{"compound": "CuBSeS", "space_group": "#81", "method": "r2SCAN meta-GGA", "mean electron effective mass [electron masses]": 0.48}
{"compound": "Lu2SSe2", "space_group": "Immm", "system": "-2% uniaxial strain along [001]", "method": "DFT (PBEsol)", "mean electron effective mass [electron masses]": 0.31}